Simulation summary

La2Mg4RuCu (space group Amm2) was studied in r2SCAN (remark: metallic, and in good metals electrons carry most of the heat), where its K/G equals 1.96, its vl equals 4.13 km s⁻¹, its sound velocity vT (shear mode) equals 2.27 km s⁻¹, its mean sound speed equals 2.53 km s⁻¹, its θD equals 264 K and its minimum lattice thermal conductivity equals 0.59 W m⁻¹ K⁻¹. rhombohedral Ba3NaSbO6 (space group R-3c) was studied in r2SCAN, where its K/G equals 2.07, its vl equals 5.00 km s⁻¹, its sound velocity vT (shear mode) equals 2.71 km s⁻¹, its mean sound speed equals 3.03 km s⁻¹, its θD equals 353 K and its minimum lattice thermal conductivity equals 0.89 W m⁻¹ K⁻¹. Within r²SCAN+rVV10, trigonal Sn3Sb2Se6 (space group P-3) (remark: metallic, and in good metals electrons carry most of the heat) is found to have a K/G of 2.76, a vl of 2.98 km s⁻¹, a sound velocity vT (shear mode) of 1.47 km s⁻¹, a mean sound speed of 1.66 km s⁻¹, a θD of 160 K and a minimum lattice thermal conductivity of 0.35 W m⁻¹ K⁻¹. Within r2SCAN, orthorhombic In10Ag2Ba (space group Fmmm) (remark: metallic, and in good metals electrons carry most of the heat) is found to have a K/G of 3.45, a vl of 2.86 km s⁻¹, a sound velocity vT (shear mode) of 1.31 km s⁻¹, a mean sound speed of 1.47 km s⁻¹, a θD of 148 K and a minimum lattice thermal conductivity of 0.35 W m⁻¹ K⁻¹. Within r2SCAN, trigonal Pt2LaCaAs2 (space group P-3m1) (remark: metallic, and in good metals electrons carry most of the heat) is found to have a K/G of 2.40, a vl of 4.05 km s⁻¹, a sound velocity vT (shear mode) of 2.09 km s⁻¹, a mean sound speed of 2.34 km s⁻¹, a θD of 249 K and a minimum lattice thermal conductivity of 0.58 W m⁻¹ K⁻¹. Within r2SCAN, tetragonal ordered BaIn0.5Ga3.5 (space group P-4m2) (remark: metallic, and in good metals electrons carry most of the heat) is found to have a K/G of 1.57, a vl of 3.91 km s⁻¹, a sound velocity vT (shear mode) of 2.30 km s⁻¹, a mean sound speed of 2.55 km s⁻¹, a θD of 266 K and a minimum lattice thermal conductivity of 0.58 W m⁻¹ K⁻¹. hexagonal Pd6YSb4 (space group P-6m2) was studied in r2SCAN (remark: metallic, and in good metals electrons carry most of the heat), where its K/G equals 4.86, its vl equals 4.07 km s⁻¹, its sound velocity vT (shear mode) equals 1.63 km s⁻¹, its mean sound speed equals 1.85 km s⁻¹, its θD equals 205 K and its minimum lattice thermal conductivity equals 0.56 W m⁻¹ K⁻¹. Within r²SCAN+rVV10, orthorhombic PtRhSr6 (space group Amm2) (remark: metallic, and in good metals electrons carry most of the heat) is found to have a K/G of 1.82, a vl of 2.86 km s⁻¹, a sound velocity vT (shear mode) of 1.61 km s⁻¹, a mean sound speed of 1.79 km s⁻¹, a θD of 160 K and a minimum lattice thermal conductivity of 0.30 W m⁻¹ K⁻¹. CaPb2UO6 (space group P21/c) was studied in r2SCAN, where its K/G equals 1.49, its vl equals 3.49 km s⁻¹, its sound velocity vT (shear mode) equals 2.08 km s⁻¹, its mean sound speed equals 2.30 km s⁻¹, its θD equals 273 K and its minimum lattice thermal conductivity equals 0.68 W m⁻¹ K⁻¹. orthorhombic BiCd2O6As (space group Cmc2_1) was studied in r2SCAN, where its K/G equals 2.59, its vl equals 3.83 km s⁻¹, its sound velocity vT (shear mode) equals 1.93 km s⁻¹, its mean sound speed equals 2.17 km s⁻¹, its θD equals 267 K and its minimum lattice thermal conductivity equals 0.73 W m⁻¹ K⁻¹. Within r2SCAN, tetragonal In2Au4Ba (space group I4/mmm) (remark: metallic, and in good metals electrons carry most of the heat) is found to have a K/G of 3.97, a vl of 2.85 km s⁻¹, a sound velocity vT (shear mode) of 1.24 km s⁻¹, a mean sound speed of 1.40 km s⁻¹, a θD of 147 K and a minimum lattice thermal conductivity of 0.37 W m⁻¹ K⁻¹. tetragonal BaSe2S (space group P-42_1m) was studied in r²SCAN+rVV10, where its K/G equals 1.69, its vl equals 3.64 km s⁻¹, its sound velocity vT (shear mode) equals 2.09 km s⁻¹, its mean sound speed equals 2.32 km s⁻¹, its θD equals 229 K and its minimum lattice thermal conductivity equals 0.48 W m⁻¹ K⁻¹. Within r2SCAN, orthorhombic MoHfSi (space group Pnma) (remark: metallic, and in good metals electrons carry most of the heat) is found to have a K/G of 1.74, a vl of 5.85 km s⁻¹, a sound velocity vT (shear mode) of 3.34 km s⁻¹, a mean sound speed of 3.71 km s⁻¹, a θD of 434 K and a minimum lattice thermal conductivity of 1.1 W m⁻¹ K⁻¹. rhombohedral C18H12Br5Fe2N6S6 (space group R3) was studied in r²SCAN+rVV10, where its K/G equals 2.51, its vl equals 3.02 km s⁻¹, its sound velocity vT (shear mode) equals 1.54 km s⁻¹, its mean sound speed equals 1.73 km s⁻¹, its θD equals 209 K and its minimum lattice thermal conductivity equals 0.56 W m⁻¹ K⁻¹. Within r²SCAN+rVV10, monoclinic Cr5RbTe8 (space group C2/m) (remark: metallic, and in good metals electrons carry most of the heat) is found to have a K/G of 1.85, a vl of 3.39 km s⁻¹, a sound velocity vT (shear mode) of 1.90 km s⁻¹, a mean sound speed of 2.12 km s⁻¹, a θD of 210 K and a minimum lattice thermal conductivity of 0.44 W m⁻¹ K⁻¹. Within r2SCAN, tetragonal Pt4TiLa2Ge3 (space group P-4m2) (remark: metallic, and in good metals electrons carry most of the heat) is found to have a K/G of 3.87, a vl of 4.01 km s⁻¹, a sound velocity vT (shear mode) of 1.76 km s⁻¹, a mean sound speed of 1.99 km s⁻¹, a θD of 219 K and a minimum lattice thermal conductivity of 0.58 W m⁻¹ K⁻¹.